FePO4 (space group Cmcm), -2% biaxial strain in the (001) plane
functional: DFT-PBEsol
net moment: 0.8 μB per atom

O6 Ru1 Sn1 Sr2 (space group No. 87), under 10 GPa pressure
functional: HSEsol
net moment: 0.2 μB per atom

Cu2 F5 Li1 (space group No. 63)
functional: DFT-r2SCAN
net moment: 0.2 μB per atom

Ge1 Mn1 Sc2 Te5 (space group No. 156)
functional: DFT-PBEsol
net moment: 0.6 μB per atom

alpha-diiron trioxide (space group No. 167)
functional: optB88-vdW
net moment: 0.0 μB per atom
lab value: saturation moment per atom = 0.002 μB (α (hematite), in a saturating field, along perpendicular to [111], weak ferromagnetic moment of canted antiferromagnet)

Mn4GaAlC4 (space group C2/m)
functional: DFT-PBE
remark: not the ground state
net moment: 0.9 μB per atom

Fe1 Mn1 O6 Sr4 (space group No. 9)
functional: PBE+U
net moment: 0.1 μB per atom

La1 Mn1 Ru1 Si2 (space group No. 119), -1.5% [100] uniaxial strain
functional: DFT-r2SCAN
net moment: 0.5 μB per atom

Mn2AlB2 MAB phase (space group Cmmm)
functional: AM05
net moment: 0.1 μB per atom

alpha-NaFeO2-type lithium nickel dioxide, (0001)-plane biaxial strain: +1.5%
functional: PW91
net moment: 0.2 μB per atom

Fe2 O6 Ru1 Ti1 (space group No. 146)
functional: PBE+U
net moment: 0.0 μB per atom

CrCl3, sheet
functional: DFT (LDA)
net moment: 0.8 μB per atom